Computed values

compound, symmetry, system, functional, remark, result
Ir2SnTeZr2(112) slab, #115, -, r2SCAN, "on (112), C next to Zr, H to Ir and Zr", CH4 dissociation barrier starting from the gas-phase molecule at the r2SCAN level 0.30 eV; CH4 dissociation barrier relative to the adsorbed molecule at the r2SCAN level 0.62 eV; r2SCAN TS energy for CH4 dissociation relative to the gas-phase molecule and clean surface 0.30 eV
Bi11Ni8Sc11(001) slab, #5, -, r2SCAN, "on (001), next to Ni", CH4 dissociation barrier starting from the gas-phase molecule at the r2SCAN level 0.30 eV; CH4 dissociation barrier relative to the adsorbed molecule at the r2SCAN level 0.48 eV; r2SCAN TS energy for CH4 dissociation relative to the gas-phase molecule and clean surface 0.30 eV
As6Ir7Sc4(111) slab, #229, -, r2SCAN, "on (111), C next to Sc, H to Ir and Sc", CH4 dissociation barrier starting from the gas-phase molecule at the r2SCAN level 0.73 eV; CH4 dissociation barrier relative to the adsorbed molecule at the r2SCAN level 0.97 eV; r2SCAN TS energy for CH4 dissociation relative to the gas-phase molecule and clean surface 0.73 eV
Al2NiRhTh(112) slab, #129, -, r2SCAN, "on (112), C next to Th, H to Rh and Th", "CH4 dissociation barrier starting from the gas-phase molecule at the r2SCAN level 0.69 eV; CH4 dissociation barrier relative to the adsorbed molecule at the r2SCAN level 0.95 eV; r2SCAN TS energy for CH4 dissociation relative to the gas-phase molecule and clean surface 0.69 eV; E_ads(dissociated CH4, adjacent fragments, r2SCAN) -0.10 eV"
Mg2N2Zn(10-10) slab, #194, -, r2SCAN, "on (10−10), C next to Mg, H to Mg and N", CH4 dissociation barrier starting from the gas-phase molecule at the r2SCAN level 0.64 eV; CH4 dissociation barrier relative to the adsorbed molecule at the r2SCAN level 0.79 eV; r2SCAN TS energy for CH4 dissociation relative to the gas-phase molecule and clean surface 0.64 eV
As2GaRu3(101) slab, #62, -, r2SCAN, "on (101), next to Ru", CH4 dissociation barrier starting from the gas-phase molecule at the r2SCAN level 0.23 eV; CH4 dissociation barrier relative to the adsorbed molecule at the r2SCAN level 0.54 eV; r2SCAN TS energy for CH4 dissociation relative to the gas-phase molecule and clean surface 0.23 eV
CrMg4O16RhV6(10-11) slab, #166, -, r2SCAN, "on (10−11), with the saddle 0.34 eV below the gas", CH4 dissociation barrier starting from the gas-phase molecule at the r2SCAN level 0.00 eV
FeI12Pt5(100) slab, #119, -, r2SCAN, "on (100), next to Pt", "CH4 dissociation barrier starting from the gas-phase molecule at the r2SCAN level 0.64 eV; r2SCAN TS energy for CH4 dissociation relative to the gas-phase molecule and clean surface 0.64 eV; E_ads(dissociated CH4, adjacent fragments, r2SCAN) -0.04 eV"
FNSr2(101) slab, #62, -, r2SCAN, "on (101), C next to Sr, H to N and Sr", CH4 dissociation barrier starting from the gas-phase molecule at the r2SCAN level 0.29 eV; CH4 dissociation barrier relative to the adsorbed molecule at the r2SCAN level 0.43 eV; r2SCAN TS energy for CH4 dissociation relative to the gas-phase molecule and clean surface 0.29 eV
LuNiY2(010) slab, #62, -, r2SCAN, "on (010), next to Y", CH4 dissociation barrier starting from the gas-phase molecule at the r2SCAN level 0.52 eV; CH4 dissociation barrier relative to the adsorbed molecule at the r2SCAN level 0.67 eV; r2SCAN TS energy for CH4 dissociation relative to the gas-phase molecule and clean surface 0.52 eV
Ni3PtSi4(012) slab, #11, -, r2SCAN, "on (012), C next to Si, H to Pt and Si", CH4 dissociation barrier starting from the gas-phase molecule at the r2SCAN level 1.11 eV; r2SCAN TS energy for CH4 dissociation relative to the gas-phase molecule and clean surface 1.11 eV
rhombohedral Ir3Te8(10-11) slab, -, -, r2SCAN, "on the second side of (10−11), next to Ir", CH4 dissociation barrier starting from the gas-phase molecule at the r2SCAN level 0.88 eV; CH4 dissociation barrier relative to the adsorbed molecule at the r2SCAN level 0.95 eV; r2SCAN TS energy for CH4 dissociation relative to the gas-phase molecule and clean surface 0.88 eV
OSr(10-11) slab, #194, -, r2SCAN, "on (10−11), C next to Sr, H to O and Sr", CH4 dissociation barrier starting from the gas-phase molecule at the r2SCAN level 0.18 eV; CH4 dissociation barrier relative to the adsorbed molecule at the r2SCAN level 0.37 eV; r2SCAN TS energy for CH4 dissociation relative to the gas-phase molecule and clean surface 0.18 eV
Rh3Bi4, C2/m, (001) surface, r2SCAN, "on (001), next to Rh", "CH4 dissociation barrier starting from the gas-phase molecule at the r2SCAN level 1.06 eV; CH4 dissociation barrier relative to the adsorbed molecule at the r2SCAN level 1.13 eV; r2SCAN TS energy for CH4 dissociation relative to the gas-phase molecule and clean surface 1.06 eV; E_ads(dissociated CH4, adjacent fragments, r2SCAN) 0.93 eV"
TaNbSi, Fmmm, (101) surface, r2SCAN, "on (101), next to Nb", CH4 dissociation barrier starting from the gas-phase molecule at the r2SCAN level 0.05 eV; CH4 dissociation barrier relative to the adsorbed molecule at the r2SCAN level 0.37 eV; r2SCAN TS energy for CH4 dissociation relative to the gas-phase molecule and clean surface 0.05 eV
ScZr2Ir3SnTe2, Cm, (010) surface, r2SCAN, "on (010), C next to Ir and Sc, H to Ir", "CH4 dissociation barrier starting from the gas-phase molecule at the r2SCAN level 0.30 eV; CH4 dissociation barrier relative to the adsorbed molecule at the r2SCAN level 0.58 eV; r2SCAN TS energy for CH4 dissociation relative to the gas-phase molecule and clean surface 0.30 eV; E_ads(dissociated CH4, adjacent fragments, r2SCAN) -0.60 eV"